DFT results

rhombohedral AgFO2Sr2 (R-3m)
functional: r2SCAN shifted to the HSE06 gap
onset of direct absorption at 1 per μm: 4.63 eV
calculated onset above band gap: 0.77 eV
onset of direct absorption at 10 per μm: 4.67 eV
direct absorption at 589 nm: 0.00 per μm
efficiency of an ideal solar cell 0.5 μm thick by direct absorption: 0.0 %

tetragonal NaO4VZn (I-4)
functional: r2SCAN shifted to the HSE06 gap
onset of direct absorption at 1 per μm: 5.10 eV
calculated onset above band gap: 0.22 eV
onset of direct absorption at 10 per μm: 5.29 eV
direct absorption at 589 nm: 0.00 per μm
efficiency of an ideal solar cell 0.5 μm thick by direct absorption: 0.0 %